First-principles data

Task: estimate the LAK on r2SCAN geometries result for an O atom (bonded to 3 In; to 4 In without the defect; 3.45 Å from the defect) at interstitial H (charge -1; as a hydroxyl; nearest metals Ga at 2.3 Å, Zn at 2.5 Å, Zn at 2.6 Å, In at 3.0 Å and Zn at 3.1 Å) in amorphous InGaZnO4 (cooled at 3 K/ps) (remark: such values missed their lab check; a learned potential made the glass; it may ionize in a larger cell; metals trap two of the electrons, and in HSE06 such forms are almost never as stable as charge +1).
Answer: ¹⁷O C_Q 5.00 MHz

Q: What does LAK on r2SCAN geometries give for an O atom (bonded to 4 In; 3.29 Å from the defect) at an O vacancy (charge +2; the missing O was bonded to 3 In; nearest metals In at 2.2 Å, In at 2.3 Å, In at 2.3 Å, In at 3.6 Å and In at 3.6 Å) in amorphous In-Ga oxide (In:Ga = 3:1) (remark: such values missed their lab check; a learned potential made the glass)?
A: The ¹⁷O C_Q is 2.29 MHz.

Q: What does r²SCAN give for an In atom (bonded to 6 O; to 5 O without the defect; 2.45 Å from the defect) at interstitial H (charge +1; as a hydroxyl; nearest metals In at 2.4 Å, In at 2.6 Å, Ga at 2.6 Å, Ga at 2.6 Å and Zn at 2.7 Å) in amorphous In-Ga-Zn oxide (In:Ga:Zn = 3:2:1) (remark: such values missed their lab check, which had only other elements; a learned potential made the glass)?
A: The nuclear quadrupole interaction constant C_Q(¹¹⁵In) is -234 MHz and the quadrupolar asymmetry is 0.20.

Q: What does ωB97X-D3(BJ) give for the gas-phase abstraction Ni(acac)2 + H → Ni(CH3C(O)CHC(CH2)O)(acac) + H2 (acac: acetylacetonate)?
A: The bond length d_H-H (new bond in product 2) is 0.76 Å and the MBO of the newly formed H–H bond in the second product is 1.00.

Q: What does LAK on r2SCAN geometries give for a Ga atom (bonded to 5 O at 1.79 to 2.34 Å) in amorphous multicomponent oxide with In, Ga and Zn cations in a mole ratio of 1:2:1 (quenched sample no. 2, free of defects) (remark: such values missed their lab check; a learned potential made the glass)?
A: The nuclear quadrupole coupling constant C_Q of ⁷¹Ga is -29.6 MHz.

Task: estimate the ωB97X-D3(BJ) result for gaseous RhFCl⁻ (triplet, anion of: chlorofluororhodium).
Answer: harmonic wave number ν̃ of vibration 1 of 4 in order of increasing energy 98 cm⁻¹, harmonic wave number ν̃ of vibration 2 of 4 in order of increasing energy 99 cm⁻¹, harmonic wave number ν̃ of vibration 3 of 4 in order of increasing energy 303 cm⁻¹ and harmonic wave number ν̃ of vibration 4 of 4 in order of increasing energy 477 cm⁻¹

Task: estimate the CCSD(T)//ωB97X-D3(BJ) result for dissociative electron attachment to gas-phase MgI2 yielding I⁻ and MgI (remark: not checked against measurements).
Answer: thermochemical onset at 0 K 0.42 eV

Q: What does HISS + transition-state theory with r2SCAN prefactors give for an O vacancy in amorphous In2O3 (180-atom sample no. 7) (remark: a learned potential made the glass; not checked against measurements; the highest saddle's energy is only estimated; corrected for the glass's own relaxation)?
A: The activation energy Ea for diffusion of the defect with charge +2 between 100 and 400 °C is 1.64 eV and the lg(D0 / cm² s⁻¹), charge state +2, Arrhenius fit over 100–400 °C is -0.5.